{"formula": "GeRh2Sb", "sg": "No. 11", "xc": "r2SCAN", "ε_2 at 3 eV excluding the intraband (Drude) term": 14, "ε_2 at 5 eV excluding the intraband (Drude) term": 13}
{"formula": "IrPt5Sc6", "sg": "No. 65", "xc": "r2SCAN", "ε_2 at 3 eV excluding the intraband (Drude) term": 3.9, "ε_2 at 5 eV excluding the intraband (Drude) term": 18}
{"formula": "Mo8NbW2", "sg": "No. 12", "xc": "r2SCAN", "ε_2 at 3 eV excluding the intraband (Drude) term": 23, "ε_2 at 5 eV excluding the intraband (Drude) term": 24}
{"formula": "Au3BaSr", "sg": "No. 63", "xc": "r2SCAN", "ε_2 at 3 eV excluding the intraband (Drude) term": 6.4, "ε_2 at 5 eV excluding the intraband (Drude) term": 5.0}